- silver thioarsenate (Pmn2₁), (1 0 0)-oriented surface, 11.6 Å thick film: MS0 (remark: doubtful: it includes the strain energy of another functional's geometry) γ_surf 0.23 J/m²
- Ga1 Pt1 Sc4 Zn2 (R3̄m), Lu at the Sc position (Lu_Sc) (8-fold site), site fraction 1/16: PBEsol ΔE_sub 0.18 eV
- stannite Cu₂ZnSiTe₄, Ta at the Cu position (Ta_Cu), site fraction 1/10: SOGGA (remark: doubtful: the moment doesn't fit the electron count, so bands are partly filled on this k-mesh) net μ_spin per cell 1.233 Bohr magnetons, max. atomic spin moment ms 0.516 Bohr magnetons
- Mg2Pd4In3 (P-3m1), neutral In vacancy (14-fold site), 36-atom cell: r2SCAN+SOC electronic DOS in a window of about ±0.4 eV centered on the Fermi energy 0.354 states/eV per atom
- Hf1 Pd3 (R3̄m), (0001)-oriented surface, 18.3 Å thick film: TM (remark: doubtful) workfunction 4.89 eV
- PbS (P63/mmc), (11-20) surface, 8.1 Å film: MACE-MPA-0 (machine-learned potential) γ_surf 0.26 J/m²
- Cr1 Fe1 Sb4 (P2/m): PET-OMat-S (machine-learned potential) formation enthalpy 0.07 eV/atom
- Ag2 Hg1 Se3 Si1 Te1 (Cm), S at the Se position (S_Se) (site 2 of 2), site fraction 1/12: HSE06 ΔE_sub -0.09 eV
- HfNH (F-43m), (110) surface, 8.7 Å film: PBEsol VBM depth below vacuum 4.45 eV
- Al1 Ca2 La1 N1 (P4/mmm), neutral vacant Ca site (Va_Ca), 30-atom cell, chemical potentials of the pure elements: PET-OMat-S (machine-learned potential) defect formation energy 2.00 eV
- Au5 Ge1 Zn4 (P4/mmm), (1 1 0)-oriented surface, 4.5 Å thick film: optPBE-vdW calculated Eg 0.00 eV
- full-Heusler Co₂FeAl, vanadium at the Co position, site fraction 1/16: r²SCAN (remark: doubtful) ΔE_sub 0.74 eV
- TaCr3S8 (R-3m): r²SCAN electronic DOS in a window of about ±0.4 eV centered on the Fermi energy 0.466 states/eV per atom, spin polarization P close to the Fermi level 72.69 %, max. atomic spin moment ms 2.664 Bohr magnetons
- Bi1 In1 Pt2 Ti2 (Fdd2), Au at the Pt position (Au_Pt), site fraction 1/8: vdW-DF-cx calculated maximum gap around the Fermi energy 0.656 eV, calculated energy gap between occupied and unoccupied states 0.000 eV
- Hf1 Pt2 S3 Se3 (Cm): r2SCAN+D3(BJ) directionally averaged hole effective mass (harmonic mean) 0.381 m_0
- Ga2Al2NP3 (P3m1), (11-20) surface, 5.5 Å film: HSE06 conduction band minimum below the vacuum level 4.01 eV
- Si1 Ta1 Ti1 (P4/nmm): PET-MAD-S 1.6 (machine-learned potential) atomic volume 15.5 Å3/atom
- PdAuAgSn2 (P3m1): PBEsol+DMFT largest long-lived d-shell local moment in the paramagnetic state 0.014 Bohr magnetons, instantaneous d-shell moment (maximum over sites) 0.677 Bohr magnetons, m*/m_band 1.005
- Hf3 Se5 Sn2 Te5 (P1): rev-vdW-DF2 electronic DOS in a window of about ±0.4 eV centered on the Fermi energy 0.232 states/eV per atom
- Cl1 Cu1 H3 N1 (I2₁3), neutral vacant N site (Va_N), 48-atom cell, chemical potentials of the pure elements: PBEsol+D3(BJ) (remark: doubtful: it includes the strain energy of another functional's geometry) defect formation energy 4.39 eV
- ilmenite-type zinc metastannate, Be at the Sn position (Be_Sn), site fraction 1/8: r2SCAN+D3(BJ)-ATM net μ_spin per cell 2 Bohr magnetons, max. atomic spin moment ms 0.321 Bohr magnetons
- BaSr2Sc2O6 (I4/mmm), (101) surface, 8.0 Å film: SCAN+rVV10 VBM depth below vacuum 4.68 eV
- Mn1 Nb6 Rh1 (Pm3̄), neutral vacant Rh site (Va_Rh), 32-atom simulation cell: r²SCAN mean radial displacement of the defect's first coordination shell (positive outward) 0.016 Å, displacement d_max of the most displaced host atom 0.016 Å
- C4 Si1 Ti1 W2 (P3m1), B at the C position (B_C) (next to 4 W), site fraction 1/16: r2SCAN+rVV10 (remark: doubtful: the average over energy may be far from the value at the Fermi level itself, and can even change the other way) electronic DOS in a window of about ±0.4 eV centered on the Fermi energy 0.380 states/eV per atom
- Mn2AuS4 (Fd-3m), Cu substituting for Au, 1 in 4: PBEsol lattice parameter along the a axis 9.734 Å, average nearest-neighbor distance at the 4-coordinate dopant site 2.246 Å, lattice volume change on a per-atom basis -1.809 %
- Al1 C1 Cr1 Fe2 (P4/mmm), Mn at the Fe position (Mn_Fe), site fraction 1/12: PBEsol electronic DOS in a window of about ±0.4 eV centered on the Fermi energy 0.872 states/eV per atom, spin polarization P close to the Fermi level -12.94 %, net μ_spin per cell 16.3 Bohr magnetons, max. atomic spin moment ms 1.055 Bohr magnetons
- FeRh4Si2 (R-3m), (0001) surface, 6.6 Å film: PBEsol+DMFT largest long-lived d-shell local moment in the paramagnetic state 2.821 Bohr magnetons, instantaneous d-shell moment (maximum over sites) 2.992 Bohr magnetons
- GaSeS (P1): r²SCAN bulk modulus K 26 GPa
- Ag1 Au4 In1 (P2/m): HSE06 calculated Eg 0.00 eV
- Ag3 Au1 S2 (C2/c), neutral Au antisite on the Ag site (Au_Ag) (6-fold site), 24-atom cell, chemical potentials of the pure elements: HSE06 (remark: doubtful: it includes the strain energy of another functional's geometry) defect formation energy 0.29 eV
- Ge1 Ni5 Sn1 (P4/mmm): N12 (remark: doubtful: the average over energy may be far from the value at the Fermi level itself, and can even change the other way) electronic DOS in a window of about ±0.4 eV centered on the Fermi energy 0.415 states/eV per atom
- Cd1 Mg2 O4 Zn1 (Cm), (0 1 0)-oriented surface, 5.0 Å thick film: HSE06 average nearest-neighbor distance ⟨dNN⟩ 1.934 Å, extent of the slab's atomic coordinates along the surface normal 3.548 Å, separation of the closest pair of atoms 1.871 Å